DFT results

compound  system  method  remark  result
H interstitial near the SiO₂/Si(001) interface (model 3)  8.3 Å into the Si from interface 1, bonded to 2 Si at charge +1, bonded to 1 Si at charge -1  DFT-r2SCAN  one site in one model; a metastable level in HSE06; the same calculation in HSE06 missed its lab check  trap energy ET − EV for the +1/0 transition, referenced to the Si valence band 0.57 eV; trap energy ET − EV for the 0/-1 transition, referenced to the Si valence band 0.52 eV
amorphous SiO2 with 4.1 OH per nm²  N atom (in C4H12N2Sn; bonded to 2 C and Sn; accepting an H bond from O) of the adsorbed product of the step O-H* + O-Sn(NMe2)3* → (O)2Sn(NMe2)2* + HNMe2 (earlier: Sn(NMe2)4 binds at O-H and loses NMe2 as HNMe2), coverage 0.69 per nm²  PBEsol ΔSCF on r²SCAN+rVV10 geometries  its lab check passed, but had no case like this; one small patch, and a learned potential made the glass; the surface is metastable, as it has a lower form; the product may have lower forms  EB(N 1s) (adsorbate-free surface E_vac = 0, calibrated to one experimental line) 405.06 eV